Calculated properties

Within HSE06, Sr₂MnSnO₆ in I4/m ((001) plane strained biaxially by +1.2%) is found to have a total magnetic moment per atom of 0.30 μB/atom.
GeAl₂O₄ in Ama2 was studied in MACE-MPA-0 (machine-learned potential), where its Hill-averaged shear modulus GH equals 32.37 GPa, its E_VRH equals 83.02 GPa, its highest zone-center phonon frequency of the computed cell equals 969.9 1/cm, its Hill-averaged Poisson ratio equals 0.282, its polycrystalline P-wave velocity equals 5.859 km/s and its transverse elastic wave velocity in the polycrystal equals 3.228 km/s.
Within PET-OMAD-S (machine-learned potential), Sn₄PbSe₅ in I4/m is found to have a Hill-averaged shear modulus GH of 22.21 GPa, an E_VRH of 57.99 GPa, a Hill-averaged Poisson ratio of 0.306, a polycrystalline P-wave velocity of 3.442 km/s, a transverse elastic wave velocity in the polycrystal of 1.821 km/s and a Debye temperature (elastic) of 202.8 K.
InAsO₃ in R3m was studied in PET-MAD-S 1.6 (machine-learned potential), where its lowest Γ-point phonon frequency excluding acoustic modes (imaginary reported as negative) equals 136.2 1/cm.
Within HLE17, LuGaTe₃ in Cmc2₁ is found to have a calculated band gap of 1.00 eV.
Si2GeC in P-4m2 was studied in LAK, where its density of states within about 0.4 eV of the Fermi energy equals 0.097 states/eV per atom.
Within HSE06, AgAsO₃ in C2/m is found to have a CBM effective mass of 0.31 mₑ.
Within r²SCAN, Ra₃Sr₃Te₂O₄ in P1̄ is found to have a formation energy per atom of -2.39 eV/atom.
Within r²SCAN, Fr₅CuO₂Po in P4/mmm (uniaxial [110] strain of +1%) is found to have a cell length a of 6.164 Å, a c of 9.716 Å, a theoretical density of 6.387 g/cm^3, a mean NN distance of 2.773 Å, a d_min(O–first shell) of 1.791 Å and a longest O bond length in the first coordination shell of 1.791 Å.
Within RPA@PBEsol, NiAuIn₂ in R3m (remark: doubtful: it includes the strain energy of another functional's geometry) is found to have a formation energy per atom of 0.09 eV/atom.
InGa₂Al₃P₆ in P3m1 was studied in r²SCAN, where its harmonic mean of the directional hole effective masses equals 0.393 mₑ.
Within PET-OMAD-S (machine-learned potential), In₅GaAs₂Sb₄ in C2 (under biaxial strain of +4.5% in the (001) plane, other dimensions fixed) is found to have an E_strained − E_unstrained of 37.36 meV/atom and a mean in-plane stress (negative in compression) of 3.870 GPa.